r²SCAN on r²SCAN+rVV10 geometries run on freestanding Hf0.5Zr0.5O2 membrane with (101) faces and 12 cation layers, derived from the polar oIII polymorph (Pca2_1), polarization along c, alternating Hf and Zr planes, 1 F⁻ adsorbed on the positive surface and as many O replaced by F on the negative surface per 37 Å² cell (remark: not checked against measurements; the bare film is only metastable) finished: E(modified film + released H2O) − E(bare film + consumed HF), per pair of charges added to the faces = -4.667 eV